Calculated properties

[r2SCAN] BaPdAs₂ [Cmcm]: average Bader charge of Ba = 1.32 e, average Bader charge of Pd = -0.33 e, average Bader charge of As = -0.49 e
[r2SCAN+rVV10] Cs₂CaCuBr₅ [Cmc2₁]: magnitude of C_Q(Cu) = 16.6 MHz, max. NQR freq. (Cu) = 8.83 MHz
[r2SCAN] CaPdVO₅ [P1̄]: electron m* (∥ c) = 0.21 m₀, effective mass of electrons at an angle of 18° to the crystallographic b axis = 22 m₀
[r2SCAN] Au₅In₂Ga [P1]: elastic shear modulus = 14.1 GPa, Young's modulus = 40.0 GPa, Poisson's ratio (μ) = 0.42, crystal density = 13.6 g/cc, bulk modulus B = 78.5 GPa, universal anisotropy index (5G_V/G_R + K_V/K_R − 6) = 4.2
[r2SCAN+U] AlCrIrO₆ [P4₂nm]: calculated VBM–CBM gap = 0.21 eV
[r2SCAN] Mo2Cr3B2 [C2/m]: plasma frequency ω_p = 3.02 eV, RMS Fermi velocity = 2.86 ×10⁵ m/s, electrical resistivity times electron MFP = 16.0 ×10⁻¹⁶ Ω m², minimum unscreened plasma frequency = 2.93 eV, maximum Drude plasma frequency = 3.16 eV, best-axis ρλ = 15.4 ×10⁻¹⁶ Ω m²
[r2SCAN] Hf2ZrRh [P4/mmm]: number of electrons in occupied 5d states per Hf atom = 2.9, occupied Hf 5d band center relative to the Fermi level = -2.07 eV, number of electrons in occupied 4d states per Zr atom = 3.2, occupied Zr 4d band center relative to the Fermi level = -1.28 eV, number of electrons in occupied 4d states per Rh atom = 8.3, occupied Rh 4d band center relative to the Fermi level = -3.19 eV
[r2SCAN] M'-type TmTaO₄: elastic shear modulus = 77.7 GPa, Young's modulus = 200 GPa, Poisson's ratio (μ) = 0.29, crystal density = 9.67 g/cc, bulk modulus B = 149 GPa, universal anisotropy index (5G_V/G_R + K_V/K_R − 6) = 0.53
[r2SCAN] MgPt₂Cu [I4/mmm]: minimum Mg–Pt interatomic distance = 2.70 Å, minimum Pt–Cu interatomic distance = 2.70 Å
[r2SCAN] CrIr₂Pd [R3̄m]: compression modulus = 253 GPa
[r2SCAN+U+rVV10] V2(OH)2BrCl [P3m1]: minimum O–H interatomic distance = 0.97 Å, minimum V–O interatomic distance = 2.18 Å, minimum V–Cl interatomic distance = 2.51 Å, minimum V–Br interatomic distance = 2.63 Å
[r2SCAN] Mg₄Pd₂GeSi [P6̄m2]: number of electrons in occupied 4d states per Pd atom = 9.4, occupied Pd 4d band center relative to the Fermi level = -4.40 eV, number of electrons in occupied 4s states per Ge atom = 1.6, occupied Ge 4s band center relative to the Fermi level = -9.29 eV, number of electrons in occupied 4p states per Ge atom = 3.7, occupied Ge 4p band center relative to the Fermi level = -3.58 eV
[r2SCAN] MoFePt₄ [C2/m]: elastic tensor component C46 = -37.1 GPa
[r2SCAN] AgBiO₃ [C2/m]: minimum Bi–O interatomic distance = 2.12 Å, minimum Ag–O interatomic distance = 2.28 Å
[r2SCAN] MnPd₇Te₂ [I4/mmm]: number of electrons in occupied 5p states per Te atom = 4.0, occupied Te 5p band center relative to the Fermi level = -4.80 eV
[r2SCAN+U] SrLaNiRuO6 [Pc]: electron band mass = 5.50 m₀
[r2SCAN] BaNiGe3 [Cmcm]: ε′(633 nm) = -1.6, Im(ε) at 633 nm = 17
[r2SCAN+U shifted to the HSE06 gap] BaLaFeTiO₆ [F4̄3m]: RI (long-wavelength limit) = 2.27, electronic dielectric constant = 5.13, index of refraction at 589 nm = 2.35, Abbe coefficient = 19, energy at which direct absorption first reaches 1 per micrometre = 3.44 eV, calculated energy difference ΔE (absorption onset minus band gap) = 0.09 eV
[r2SCAN] Nb₈V₂Mo [C2/m]: N(E_F) = 1.06 per eV per atom
[r2SCAN] UMn₅P₃ [Pnma]: net magnetization = 0.00 Bohr magnetons per atom
[r2SCAN+rVV10] Rb₂NaTaSe₄ [Fddd]: V_zz(Rb) = 4.25 ×10²¹ V/m², η_Q(Rb) = 0.81, magnitude of C_Q(Rb) = 13.7 MHz, max. NQR freq. (Rb) = 7.57 MHz, V_zz(Na) = -1.20 ×10²¹ V/m², η_Q(Na) = 0.19
[r2SCAN] TiFe₄Ni₁₅ [P4/mmm]: net magnetization = 1.08 Bohr magnetons per atom
[r2SCAN+rVV10] Ru₂I₅Br [Amm2]: formation energy from the elements = -0.18 eV/atom
[r2SCAN] Mg₃Ag₂ [I4/mmm]: V_zz(Ag) = -0.25 ×10²¹ V/m², η_Q(Ag) = 0.00
[r2SCAN+rVV10] Ca₂As₂Te [I4/mmm]: mean atoms-in-molecules (AIM) basin volume for Ca = 14.2 Å³, mean atoms-in-molecules (AIM) basin volume for As = 26.9 Å³, mean atoms-in-molecules (AIM) basin volume for Te = 44.3 Å³
[r2SCAN] ZrIrSn [P6̄2m]: PDOS(E_F) of zirconium 4d orbitals per eV per atom of Zr = 0.18, PDOS(E_F) of iridium 5d orbitals per eV per atom of Ir = 0.12, PDOS(E_F) of tin 5s orbitals per eV per atom of Sn = 0.005, PDOS(E_F) of tin 5p orbitals per eV per atom of Sn = 0.055
[r2SCAN shifted to the HSE06 gap] AgBiCdF₆ [P6̄]: energy at which direct absorption first reaches 1 per micrometre = 5.18 eV, calculated energy difference ΔE (absorption onset minus band gap) = 0.23 eV, energy at which direct absorption first reaches 10 per micrometre = 6.39 eV, absorption coefficient at 589 nm from direct transitions = 0.00 per μm, photovoltaic efficiency limit of a 0.5 μm film from direct optical transitions = 0.0 %
[r2SCAN] Sr₂Ni₂Zn [C2/c]: average Bader charge of Sr = 1.22 e, average Bader charge of Ni = -0.98 e, average Bader charge of Zn = -0.48 e
[r2SCAN+U+rVV10] C4H6CoO6 [P21/c]: elastic tensor component C11 = 43.3 GPa, elastic tensor component C12 = -0.3 GPa, elastic tensor component C13 = 14.4 GPa, elastic tensor component C22 = 13.4 GPa, elastic tensor component C23 = 6.0 GPa, elastic tensor component C33 = 58.9 GPa
[r2SCAN+rVV10] MnSn2SbSe5 [Cmc21]: calculated smallest direct band-gap energy E_g,dir = 0.23 eV, calculated E_gap with SO coupling = 0.15 eV
[r2SCAN+U] Mg14CoMnO16 [P4/mmm]: magnitude of C_Q(Mn) = 14.8 MHz, max. NQR freq. (Mn) = 4.45 MHz
[r2SCAN] CoIrS4 [P21/c]: compression modulus = 137 GPa